Relaxed structures from a DFT study of the C vacancy at the perfect screw dislocation in SiC (F-43m)

They can include metastable forms and reference structures, such as a clean host or a free molecule. Learned potentials proposed many of the starting structures, and made any amorphous part.

The defect in the dipole's cell (C287Si288), relaxed in r2SCAN:
575
Lattice="16.3671 -15.1168 1.5399 15.8743 15.1168 -1.5401 0 0 12.3218" pbc="T T T"
Si 23.155 7.866 -0.744
C 10.635 7.204 -0.588
C 21.364 7.265 -0.592
Si 10.64 5.315 -0.53
Si 12.419 7.837 -0.474
Si 19.551 10.422 -0.459
C 14.237 4.708 -0.385
C 19.588 4.748 -0.439
Si 16.013 5.355 -0.378
C 16.001 7.242 -0.412
Si 17.781 7.887 -0.439
C 12.413 9.722 -0.448
C 17.77 9.777 -0.398
Si 14.189 10.367 -0.37
Si 14.266 2.821 -0.275
C 14.168 12.253 -0.257
Si 15.932 12.909 -0.222
C 10.925 -0.392 0.047
Si 26.017 0.253 -0.021
Si 31.334 0.306 0.02
C 15.875 14.795 -0.025
Si 4.42 0.367 0.069
Si 23.085 0.45 0.095
C 19.773 -2.812 0.306
Si 10.878 -2.281 0.295
C 4.373 2.247 0.297
Si 27.685 2.789 0.343
Si 21.548 -2.153 0.359
C 9.128 -2.991 0.524
C 25.913 2.136 0.453
Si 6.146 2.868 0.502
Si 9.095 -4.82 0.603
C 6.142 4.754 0.579
C 23.4 -5.342 0.656
Si 24.062 5.35 0.706
C 24.066 7.236 0.745
C 7.285 -5.365 0.843
Si 7.936 5.34 0.809
C 7.941 7.228 0.762
Si 25.185 -4.731 0.895
C 22.258 4.796 0.936
Si 9.736 7.829 0.915
C 25.177 -2.838 0.965
Si 22.259 2.939 1.026
Si 20.465 7.902 0.988
C 20.461 9.794 1.035
Si 5.421 -2.139 1.146
C 8.271 -0.462 1.121
C 9.806 2.145 1.071
C 11.551 4.688 1.057
Si 13.332 5.328 1.128
Si 18.69 5.377 1.111
C 13.32 7.215 1.087
C 18.682 7.265 1.084
Si 15.1 7.86 1.127
Si 11.516 10.342 1.083
C 3.648 -2.802 1.203
Si 26.956 -2.246 1.213
C 20.498 2.248 1.225
Si 11.577 2.798 1.173
C 16.912 4.733 1.171
C 15.088 9.747 1.164
Si 16.864 10.395 1.169
C 15.169 2.192 1.303
Si 16.937 2.845 1.28
C 16.834 12.282 1.284
C 26.899 -0.371 1.507
C 18.751 -0.294 1.536
Si 9.949 0.266 1.46
Si 15.231 0.306 1.506
Si 20.49 0.354 1.459
C 13.477 -0.351 1.554
C 5.316 -0.258 1.578
Si 1.748 0.337 1.551
Si 28.669 0.28 1.568
Si 13.52 -2.236 1.745
C 15.408 -12.924 1.752
Si 17.174 -12.269 1.773
C 17.083 -2.835 1.763
Si 18.849 -2.177 1.777
C 28.609 2.165 1.821
Si 3.473 2.873 1.84
C 17.154 -10.381 1.879
Si 13.576 -9.793 1.921
Si 18.93 -9.735 1.939
Si 15.346 -7.258 1.919
C 15.336 -5.371 1.881
Si 17.111 -4.721 1.877
C 11.756 -2.888 1.851
C 11.796 -10.436 1.99
C 13.568 -7.905 1.956
C 18.925 -7.847 1.964
C 20.706 -5.317 2.009
Si 11.765 -4.773 1.958
C 22.504 -2.786 2.035
Si 8.181 -2.25 2.01
Si 9.985 -7.285 2.125
Si 20.708 -7.207 2.059
C 9.986 -5.406 2.123
Si 22.497 -4.69 2.132
Si 6.997 0.443 2.106
C 7.052 2.307 2.095
Si 24.982 2.82 2.123
C 24.982 4.707 2.175
Si 23.156 7.881 2.338
C 26.107 -5.414 2.449
Si 6.378 -4.697 2.446
C 8.858 4.696 2.423
C 6.386 -2.795 2.54
Si 24.303 -2.241 2.537
Si 23.079 0.488 2.519
C 23.178 2.352 2.539
Si 8.859 2.804 2.491
Si 21.361 5.402 2.513
C 10.637 7.201 2.502
C 21.362 7.283 2.499
C 19.584 4.761 2.647
Si 10.645 5.314 2.555
Si 12.42 7.835 2.61
Si 17.78 7.885 2.642
C 12.412 9.721 2.639
Si 19.549 10.416 2.622
C 27.879 -2.893 2.734
C 14.233 4.703 2.695
Si 16.011 5.351 2.703
C 16 7.239 2.668
C 17.769 9.773 2.682
Si 14.188 10.367 2.714
Si 2.726 -2.178 2.809
Si 29.64 -2.237 2.845
C 12.483 2.162 2.779
C 17.832 2.225 2.844
Si 14.26 2.814 2.807
Si 19.598 2.875 2.758
C 14.163 12.254 2.83
Si 15.928 12.909 2.864
C 21.417 -0.255 3.037
Si 12.539 0.28 3.044
Si 17.871 0.338 3.041
C 10.735 -0.375 3.133
C 29.603 -0.352 3.051
C 2.626 -0.295 3.06
C 16.126 -0.322 3.077
Si 26.074 0.27 3.142
Si 31.348 0.306 3.091
Si 4.362 0.357 3.143
C 15.863 14.795 3.068
C 18.075 -12.893 3.291
Si 14.504 -12.3 3.328
C 14.42 -2.866 3.301
Si 16.181 -2.208 3.268
C 14.48 -10.411 3.435
Si 16.255 -9.762 3.428
C 18.015 -5.339 3.444
Si 14.439 -4.751 3.413
C 19.767 -2.801 3.381
Si 10.836 -2.251 3.376
Si 21.537 -2.132 3.431
C 24.386 -0.453 3.439
C 4.37 2.248 3.379
Si 27.701 2.797 3.423
C 19.827 -10.36 3.486
C 16.246 -7.875 3.46
Si 12.671 -7.284 3.515
Si 18.024 -7.228 3.487
C 12.667 -5.4 3.484
Si 19.794 -4.692 3.502
C 25.931 2.148 3.533
Si 10.896 -9.802 3.575
Si 21.606 -9.728 3.624
C 10.892 -7.921 3.62
C 21.606 -7.847 3.631
C 9.047 -2.819 3.6
Si 6.135 2.921 3.592
C 23.403 -5.365 3.733
Si 9.066 -4.742 3.68
C 6.137 4.782 3.667
Si 23.398 -7.249 3.785
Si 24.057 5.346 3.783
C 7.942 7.229 3.844
C 24.063 7.233 3.822
C 7.28 -5.343 3.926
Si 7.94 5.343 3.891
Si 25.214 -4.819 3.96
C 25.247 -2.99 4.023
C 22.258 4.772 4.022
Si 9.737 7.823 4.01
Si 22.267 2.892 4.102
C 11.546 4.676 4.143
Si 20.46 7.904 4.075
C 20.453 9.789 4.121
Si 5.422 -2.16 4.224
C 9.786 2.118 4.175
Si 13.33 5.322 4.21
Si 18.687 5.379 4.196
C 13.32 7.21 4.169
C 18.679 7.266 4.168
Si 15.101 7.857 4.208
C 15.09 9.745 4.244
Si 11.516 10.336 4.174
Si 16.867 10.395 4.249
C 3.649 -2.813 4.282
Si 26.995 -2.282 4.284
C 20.496 2.253 4.303
Si 11.568 2.782 4.263
C 16.911 4.734 4.255
C 15.169 2.193 4.384
Si 16.936 2.848 4.364
C 16.839 12.283 4.363
Si 20.524 0.369 4.529
C 13.476 -0.353 4.606
C 27.037 -0.396 4.561
C 5.258 -0.292 4.635
C 18.769 -0.287 4.614
Si 1.746 0.336 4.647
Si 15.227 0.305 4.574
Si 28.733 0.276 4.641
Si 6.978 0.417 4.623
Si 9.903 0.242 4.719
C 15.413 -12.924 4.831
C 17.083 -2.833 4.846
Si 13.517 -2.239 4.815
Si 17.177 -12.269 4.853
C 11.752 -2.894 4.909
Si 18.847 -2.171 4.856
C 28.622 2.161 4.898
Si 3.472 2.873 4.925
C 17.155 -10.383 4.959
Si 13.579 -9.789 5.002
Si 18.929 -9.738 5.019
C 13.569 -7.902 5.039
C 18.922 -7.852 5.043
Si 15.347 -7.256 5.001
C 15.337 -5.37 4.963
Si 11.763 -4.777 5.027
Si 17.111 -4.72 4.959
C 11.801 -10.431 5.072
Si 20.704 -7.219 5.136
C 20.696 -5.333 5.085
C 22.479 -2.828 5.085
C 24.376 -0.474 5.115
Si 9.983 -7.287 5.187
C 9.983 -5.407 5.173
Si 22.482 -4.716 5.199
C 7.042 2.24 5.154
Si 24.963 2.797 5.182
Si 8.175 -2.301 5.268
C 24.97 4.692 5.251
Si 24.284 -2.307 5.421
Si 23.154 7.87 5.42
Si 6.367 -4.71 5.536
C 8.849 4.692 5.503
C 26.104 -5.417 5.55
C 6.367 -2.822 5.644
C 8.264 -0.471 5.607
C 23.166 2.242 5.594
Si 8.839 2.798 5.57
Si 10.642 5.309 5.638
Si 21.363 5.392 5.589
C 10.637 7.195 5.586
C 21.361 7.272 5.581
C 19.584 4.757 5.731
Si 12.422 7.831 5.692
Si 17.781 7.888 5.724
C 12.417 9.716 5.72
Si 19.551 10.423 5.705
C 27.867 -2.898 5.835
Si 19.604 2.872 5.839
C 14.237 4.707 5.778
Si 16.013 5.355 5.785
C 16.001 7.242 5.751
C 17.77 9.777 5.765
Si 14.192 10.363 5.794
Si 2.732 -2.173 5.889
Si 29.63 -2.242 5.937
C 12.501 2.165 5.862
C 17.836 2.224 5.928
Si 14.267 2.821 5.889
C 14.17 12.249 5.909
Si 15.933 12.907 5.942
Si 26.001 0.234 6.041
C 2.658 -0.288 6.146
C 21.372 -0.3 6.105
Si 12.621 0.279 6.124
Si 17.881 0.338 6.122
Si 23.085 0.416 6.075
C 15.873 14.793 6.142
C 10.925 -0.391 6.21
C 29.572 -0.358 6.166
C 16.122 -0.32 6.161
Si 31.329 0.303 6.191
Si 4.421 0.367 6.232
C 18.072 -12.893 6.375
Si 14.509 -12.298 6.408
C 14.413 -2.861 6.382
Si 16.179 -2.207 6.35
C 14.482 -10.412 6.515
Si 16.256 -9.763 6.508
C 16.246 -7.877 6.54
C 18.013 -5.345 6.524
Si 14.435 -4.749 6.494
C 19.761 -2.817 6.458
Si 10.879 -2.281 6.457
Si 21.524 -2.165 6.493
C 4.373 2.248 6.46
Si 27.684 2.777 6.49
C 19.826 -10.359 6.569
Si 12.666 -7.282 6.595
Si 18.023 -7.231 6.567
C 12.659 -5.395 6.565
Si 19.79 -4.703 6.58
C 25.905 2.114 6.582
Si 10.887 -9.805 6.653
Si 21.605 -9.723 6.715
C 10.881 -7.914 6.7
C 21.605 -7.841 6.715
C 9.129 -2.99 6.686
Si 6.147 2.869 6.663
C 6.143 4.756 6.741
C 23.395 -5.354 6.81
Si 9.095 -4.819 6.765
Si 23.398 -7.246 6.867
Si 24.065 5.34 6.862
C 7.94 7.235 6.924
C 24.065 7.228 6.905
C 7.285 -5.363 7.006
Si 25.184 -4.768 7.03
Si 7.937 5.343 6.971
C 25.166 -2.856 7.061
C 22.27 4.759 7.095
Si 9.732 7.841 7.08
C 9.806 2.146 7.234
Si 22.281 2.887 7.171
C 11.552 4.688 7.224
C 18.681 7.267 7.249
Si 20.465 7.903 7.155
C 20.46 9.795 7.2
Si 11.516 10.348 7.244
Si 5.422 -2.138 7.308
C 8.271 -0.461 7.283
Si 11.577 2.798 7.337
C 16.912 4.735 7.336
Si 13.332 5.327 7.291
Si 18.688 5.379 7.277
C 13.321 7.214 7.251
Si 15.101 7.859 7.29
C 15.089 9.746 7.327
Si 16.865 10.395 7.331
C 3.65 -2.801 7.365
Si 26.948 -2.259 7.364
C 20.512 2.24 7.384
Si 16.937 2.848 7.446
C 16.836 12.281 7.446
C 15.17 2.193 7.468
Si 9.949 0.267 7.623
Si 20.533 0.353 7.624
C 13.478 -0.35 7.718
C 26.79 -0.392 7.657
C 5.317 -0.257 7.739
C 18.784 -0.295 7.709
Si 1.747 0.337 7.715
Si 15.232 0.307 7.674
Si 28.62 0.272 7.733
C 15.405 -12.926 7.916
Si 17.173 -12.27 7.936
C 17.089 -2.835 7.926
Si 13.521 -2.236 7.908
Si 18.857 -2.18 7.943
C 17.152 -10.383 8.041
C 15.337 -5.372 8.042
Si 17.112 -4.722 8.039
C 11.757 -2.889 8.013
C 28.588 2.154 7.98
Si 3.473 2.874 8.002
C 11.792 -10.445 8.147
Si 13.573 -9.797 8.079
Si 18.928 -9.737 8.1
C 13.566 -7.908 8.117
C 18.923 -7.85 8.125
Si 15.345 -7.26 8.08
Si 11.765 -4.774 8.12
Si 20.705 -7.213 8.218
C 20.7 -5.323 8.167
C 22.473 -2.809 8.171
Si 8.181 -2.25 8.172
Si 9.985 -7.289 8.286
C 9.986 -5.409 8.284
Si 22.49 -4.718 8.288
Si 6.998 0.445 8.267
C 7.053 2.31 8.256
Si 24.989 2.8 8.259
C 24.982 4.688 8.33
Si 24.255 -2.282 8.543
Si 23.271 0.301 8.524
Si 23.157 7.873 8.499
C 26.095 -5.385 8.609
Si 6.378 -4.698 8.609
C 8.858 4.702 8.584
C 6.386 -2.795 8.702
C 23.227 2.22 8.662
Si 8.859 2.808 8.652
Si 10.643 5.323 8.717
Si 21.37 5.378 8.669
C 10.633 7.217 8.663
C 21.366 7.266 8.658
C 19.588 4.752 8.808
C 16 7.24 8.831
Si 12.42 7.841 8.771
Si 17.779 7.885 8.804
C 12.409 9.727 8.799
C 17.769 9.773 8.844
Si 19.549 10.417 8.784
C 27.868 -2.886 8.893
C 12.483 2.161 8.94
Si 19.61 2.866 8.918
C 14.233 4.703 8.858
Si 16.01 5.352 8.865
Si 14.188 10.369 8.874
Si 2.727 -2.178 8.971
Si 29.634 -2.238 9.004
C 17.841 2.222 9.005
Si 14.259 2.815 8.97
C 14.161 12.256 8.988
Si 15.928 12.91 9.023
C 29.576 -0.353 9.208
C 2.628 -0.294 9.221
C 16.139 -0.322 9.24
C 21.54 -0.287 9.186
Si 12.537 0.279 9.206
Si 17.891 0.336 9.208
Si 31.334 0.305 9.249
C 15.861 14.796 9.222
C 10.733 -0.375 9.294
Si 4.364 0.359 9.304
Si 16.188 -2.208 9.431
Si 25.939 0.265 9.366
C 18.074 -12.893 9.454
Si 14.493 -12.308 9.489
C 14.424 -2.866 9.463
C 19.78 -2.805 9.544
Si 10.836 -2.252 9.537
C 4.371 2.25 9.54
C 14.473 -10.418 9.596
C 19.828 -10.357 9.648
Si 16.251 -9.766 9.589
C 16.244 -7.877 9.621
Si 18.024 -7.229 9.649
C 12.667 -5.403 9.645
C 18.017 -5.341 9.605
Si 14.44 -4.752 9.574
Si 21.558 -2.156 9.613
Si 27.687 2.779 9.586
Si 10.893 -9.813 9.734
Si 12.669 -7.288 9.675
Si 19.798 -4.695 9.667
C 25.893 2.141 9.704
Si 21.608 -9.724 9.786
C 10.89 -7.93 9.781
C 21.609 -7.84 9.792
Si 9.066 -4.746 9.842
C 9.047 -2.821 9.761
Si 6.136 2.925 9.754
C 6.139 4.787 9.828
Si 23.4 -7.236 9.949
C 23.4 -5.343 9.892
Si 24.062 5.329 9.943
C 7.941 7.244 10.005
C 24.064 7.221 9.981
C 7.28 -5.349 10.086
Si 25.191 -4.744 10.102
C 25.195 -2.846 10.131
Si 7.941 5.353 10.052
C 22.275 4.724 10.164
Si 9.728 7.857 10.162
Si 20.462 7.898 10.23
C 9.786 2.119 10.335
Si 22.293 2.824 10.26
C 11.546 4.679 10.301
C 13.319 7.213 10.328
C 18.679 7.262 10.327
C 20.454 9.786 10.279
Si 11.51 10.357 10.329
C 3.649 -2.812 10.443
Si 5.423 -2.16 10.385
Si 26.982 -2.247 10.437
Si 11.567 2.784 10.422
C 16.911 4.733 10.414
Si 13.329 5.324 10.37
Si 18.688 5.375 10.354
Si 15.1 7.859 10.369
C 15.089 9.747 10.404
Si 16.866 10.397 10.409
C 15.169 2.192 10.543
C 20.512 2.228 10.454
Si 16.937 2.846 10.521
C 16.839 12.285 10.523
C 26.989 -0.38 10.731
Si 15.229 0.304 10.732
Si 20.594 0.352 10.689
C 13.476 -0.354 10.764
C 5.259 -0.292 10.796
C 18.811 -0.292 10.766
Si 1.745 0.337 10.804
Si 28.709 0.281 10.794
Si 6.979 0.418 10.783
Si 9.902 0.242 10.88
C 15.404 -12.926 10.992
Si 17.173 -12.27 11.014
C 17.093 -2.832 11.008
Si 13.517 -2.24 10.975
Si 18.864 -2.174 11.022
C 17.153 -10.383 11.12
C 15.338 -5.371 11.125
Si 17.115 -4.72 11.121
C 11.752 -2.896 11.069
C 28.611 2.161 11.062
Si 3.472 2.874 11.085
C 11.789 -10.445 11.234
Si 13.573 -9.797 11.164
Si 18.93 -9.736 11.18
C 13.566 -7.908 11.2
C 18.925 -7.85 11.205
Si 15.346 -7.259 11.162
C 20.705 -5.324 11.249
Si 11.763 -4.779 11.187
Si 9.982 -7.293 11.348
Si 20.708 -7.212 11.299
C 9.982 -5.412 11.333
C 22.497 -2.804 11.26
C 7.042 2.241 11.314
Si 22.493 -4.693 11.373
Si 8.174 -2.302 11.428
Si 24.946 2.792 11.381
C 24.969 4.69 11.42
Si 24.291 -2.197 11.638
C 26.087 -5.36 11.698
Si 6.367 -4.712 11.696
C 24.447 -0.41 11.695
Si 8.839 2.8 11.729
C 8.849 4.695 11.662
Si 21.367 5.381 11.736
C 6.367 -2.824 11.804
C 8.264 -0.471 11.767
C 23.154 2.254 11.804
C 27.86 -2.881 11.985
Si 2.732 -2.172 12.049
C 12.501 2.165 12.02
Si 19.608 2.862 11.992
Si 29.628 -2.234 12.092
C 17.837 2.22 12.081
C 29.579 -0.351 12.31
C 2.658 -0.288 12.304
C 16.123 -0.321 12.311
C 21.385 -0.298 12.292
Si 12.62 0.279 12.282
Si 17.886 0.334 12.269
C 18.072 -12.893 12.534
C 14.413 -2.862 12.541
Si 16.18 -2.207 12.508
Si 14.503 -12.299 12.57
C 14.48 -10.413 12.677
C 19.827 -10.357 12.729
Si 16.255 -9.763 12.669
C 16.246 -7.876 12.701
Si 18.025 -7.229 12.728
C 12.659 -5.395 12.725
C 18.017 -5.343 12.686
Si 14.435 -4.749 12.654
Si 19.796 -4.697 12.746
Si 10.884 -9.808 12.82
Si 12.665 -7.283 12.757
Si 21.606 -9.718 12.876
C 10.881 -7.915 12.862
C 21.608 -7.837 12.877
Si 23.4 -7.232 13.032
